Calculated properties

amorphous indium gallium zinc oxide with an atomic ratio of In:Ga:Zn = 2:1:1, O atom (bonded to 2 Ga and 1 Zn; 3.78 Å from the defect) at interstitial H (charge -1; as a hydroxyl; nearest metals Zn at 2.4 Å, Zn at 2.5 Å, In at 2.6 Å, In at 2.8 Å and In at 3.0 Å) by r2SCAN (remark: such values missed their lab check; a learned potential made the glass; metals trap two of the electrons, and in HSE06 such forms are almost never as stable as charge +1) => quadrupole coupling C_Q of ¹⁷O 3.90 MHz, field-gradient asymmetry η 0.86
bare Mo(110) surface, reaction EtSH → C2H5S* + H* (by C-H scission; EtSH = ethanethiol), in-plane cell area 1.12 nm², pressure of the gas 10 Pa by transition-state theory on rev-vdW-DF2//r²SCAN+rVV10 (remark: this method missed its lab check on sticking probabilities; assumes that the H is carried off; with estimated vibrations) => log10 of the net rate per site in s⁻¹, ignoring competing reactions (150 °C) 4.5, log10 of the net rate per site in s⁻¹, ignoring competing reactions (250 °C) 4.5, log10 of the net rate per site in s⁻¹, ignoring competing reactions (350 °C) 4.4, log10 of the net rate per site in s⁻¹, ignoring competing reactions (450 °C) 4.4
a-InGaZnO4 (cooling rate 270 K/ps), O atom (bonded to 1 In and 3 Zn; 3.90 Å from the defect) at an O vacancy holding one H (charge -1; as H on metal; the missing O was bonded to 2 In and 2 Zn; nearest metals Zn at 1.8 Å, In at 2.1 Å, Zn at 2.1 Å, In at 2.4 Å and Ga at 3.3 Å) by r2SCAN (remark: such values missed their lab check; a learned potential made the glass; it may ionize in a larger cell; metals trap two of the electrons, and in HSE06 such forms are almost never as stable as charge +1) => quadrupole coupling C_Q of ¹⁷O 1.26 MHz, field-gradient asymmetry η 0.13
TiN [Fm-3m, no. 225], suspended (111)-oriented film, 1.83 nm in thickness,, conduction along [1-21] at 300 K, 15 layers of atoms, each face ending in titanium by PBEsol on rescaled r²SCAN geometries (remark: not checked against measurements) => ballistic conductance per width 14.7 G₀/nm, ballistic conductance per cross-sectional area 0.627 ×10¹⁵ S/m², ratio to the bulk's ballistic conductance per area 0.484, ratio to the bulk's conductivity (at the same constant relaxation time) 0.265, share of the ballistic conductance in the majority spin channel 42 %
gas-phase dissociative ionization e⁻ + SiI(OMe)3 → SiI(OMe)2 + OCH3⁺ (rearranged) + 2 e⁻ by ωB97M-V//ωB97X-D3(BJ) (remark: not checked against measurements) => thermochemical threshold energy at 0 K 12.29 eV
gaseous CH2=C=O, name: ketene by B2GP-PLYP-D3(BJ)//ωB97X-D3(BJ) (remark: not checked against measurements; the ion is at best metastable) => anion vertical detachment energy 0.94 eV
CaAl4 [I4/mmm, no. 139], J ∥ [010] on (101), single crystal, Fuchs-Sondheimer-type diffuse surfaces with p = 0 by r²SCAN + a Boltzmann size-effect model (remark: not checked against measurements; its bulk resistivity comes from a calculation that missed its lab check) => thin-film resistivity at 295 K (5 nm thick) 33.3 μΩ cm, thin-film resistivity at 295 K (10 nm thick) 25.6 μΩ cm, thin-film resistivity at 295 K (20 nm thick) 21.6 μΩ cm
gaseous HCN⁺, doublet, cation of: hydrogen cyanide by ωB97X-D3(BJ) => harmonic wavenumber (mode 1 of 4 in ascending order) 607 cm-1, harmonic wavenumber (mode 2 of 4 in ascending order) 776 cm-1, harmonic wavenumber (mode 3 of 4 in ascending order) 1950 cm-1, harmonic wavenumber (mode 4 of 4 in ascending order) 3204 cm-1
CH3O* on Co/Si-terminated CoSi(100), surface cell area 1.17 nm² by r²SCAN+rVV10//rev-vdW-DF2 (remark: not checked against measurements; the surface itself rearranges; lies above a mixture of thinner and denser layers in rev-vdW-DF2; the energy of spin polarization is rev-vdW-DF2's; the slab's lower magnetic state isn't used) => mean formation energy per adsorbate (7.7 per nm², against CH4(g), H2O(g) and H2(g)) 0.45 eV
initially bare amorphous HfO2, after adsorbing 15.1 HCl per nm², reaction HCl(g) → HCl(surface, split or whole), 1.20 nm² cell by r²SCAN+rVV10 (remark: not checked against measurements; a rebuilt layer, which a real surface needn't reach; one patch of a glass that a learned potential made) => mean reaction energy (from zero up to this coverage) -1.02 eV, mean reaction energy (from 10.0 per nm² up to this coverage) -0.69 eV
Co [Fm-3m, no. 225], F bound to a monovacancy, 1 bar F2 atmosphere, ferromagnetic host with equilibrium vacancy content, ignoring any compound formation by r²SCAN on rescaled RPBE geometries (remark: not checked against measurements; this functional tends to overestimate metals' moments) => log10 of the solubility in F atoms per host atom (100 °C) -8.1, log10 of the solubility in F atoms per host atom (400 °C) -5.7, log10 of the solubility in F atoms per host atom (800 °C) -4.4
surface reaction SiH3OCH(CH2N(CH3)2)(CH3)(ads) → SiH2OCH(CH2N(CH3)2)(CH3)(ads) + H(ads) on NiSi(111) (Ni/Si termination) by optB88-vdW//rev-vdW-DF2 (remark: the same calculation in rev-vdW-DF2 missed its lab check; the saddle has no imaginary mode on a rigid slab; it probably has a faster way to split; DFT didn't follow the whole path) => activation barrier from the adsorbed reactant 1.00 eV, energy of the transition state relative to the gas-phase reactant -0.23 eV
Al adatom on fcc Al(311), larger surface supercell with 132 sites in total, non-reconstructed by RPBE (remark: the same calculation in r2SCAN missed its lab check; no saddle was resolved above the path's highest minimum; the saddle point is unconfirmed) => migration barrier (along [0-11]) 0.26 eV
cassiterite (SnO2), aluminum incorporated on the tin sublattice, charge state -1, free-carrier scattering neglected, defect concentration 1 × 10²⁰ cm⁻³, directionally averaged by r²SCAN + T-matrix and Boltzmann transport (remark: this method missed its lab check on dopants that give free carriers; the defect's scattering is probably a little low) => lattice thermal conductivity at 300 K (with only the defect's force-constant change) 40.3 W/(m K)
beta-Si3N4 (0001) with 6.0 OH and 6.0 NH groups per nm², tricarbonyl(trimethylenemethane)ruthenium adsorbed on a full inhibitor layer of bis(dimethylamino)dimethylsilane (bound by SiMe2(NMe2)2 + H* → SiC4H12N* + C2H7N; 2.0 per nm²), less one molecule per cell,, in-plane cell area 1.50 nm², pressure of the gas 10 Pa by transition-state theory on rev-vdW-DF2//r²SCAN+rVV10 (remark: not checked against measurements; the slab has a lower form; with estimated vibrations) => log10 of the equilibrium fractional coverage by the intact molecule, ignoring reactions (250 °C) -8.3
wurtzite GaN [P63mc], interstitial Co, in its lowest form at each charge by HSE06 (remark: not checked against measurements) => change in formation energy at a hydrostatic volume change of -1.5% (charge +2, Fermi level at the valence band top) 212 meV, change in formation energy at a hydrostatic volume change of +1.5% (charge +2, Fermi level at the valence band top) -205 meV, change in formation energy at -2% biaxial strain in the (001) plane (charge +2, Fermi level at the valence band top) 635 meV, change in formation energy at +2% biaxial strain in the (001) plane (charge +2, Fermi level at the valence band top) -310 meV, change in formation energy at -1% strain under uniaxial stress along [100] (charge +2, Fermi level at the valence band top) 177 meV, change in formation energy at +1% strain under uniaxial stress along [100] (charge +2, Fermi level at the valence band top) -31 meV